{"compound": "(100) Y2ScS4 surface", "space_group": "I4/mmm", "method": "RPBE", "energy of adsorption of CO (GGA-RPBE) [eV]": -0.44}
{"compound": "(001) Nb18N19 surface", "space_group": "P-4m2", "system": "slab: large", "method": "RPBE", "energy of adsorption of CO (GGA-RPBE) [eV]": -0.01}
{"compound": "(11-20) ThMo6Se8 surface", "space_group": "R-3", "method": "RPBE", "energy of adsorption of CO (GGA-RPBE) [eV]": -1.04}